Computed values

* free-standing (110) slab of tetragonal (P42/nmc) HfO2 with 8 cation layers, Miller indices referred to a 3.6 × 3.6 × 5.2 Å cell, 2 H2O adsorbed per 26 Å² surface cell on each side: r²SCAN on r²SCAN+rVV10 geometries (remark: not checked against measurements; it may have no barrier to the lower form; sensitive to the arrangement of H; only metastable) size of the vacuum-level shift from one face to the other 0.01 eV
* free-standing (101) slab of tetragonal (P42/nmc) Hf0.5Zr0.5O2 with 5 cation layers, indices defined for lattice constants 3.6, 3.6, 5.2 Å, hafnium and zirconium occupying alternate planes, double-sided adsorption with 1 HCl per side in a 45 Å² cell: r²SCAN+rVV10 (remark: not checked against measurements; sensitive to the arrangement of H) size of the vacuum-level shift from one face to the other 0.01 eV, Δ(E_vac − E_VBM) relative to the bare film (bulk VBM, mean of the two faces) 0.50 eV
* slab model of the antipolar orthorhombic Pbca ZrO2 (100) surface (free-standing, 6 cation layers), Miller indices referred to a 10.1 × 5.3 × 5.1 Å cell, 1 H2O adsorbed per 27 Å² surface cell on each side: LDA on r²SCAN+rVV10 geometries (remark: not checked against measurements; sensitive to the arrangement of H) size of the vacuum-level shift from one face to the other 0.00 eV